BaCuBiSe3 (P21/m), (010) surface, 6.2 Å film
functional: PBEsol
ionization potential: 4.3 eV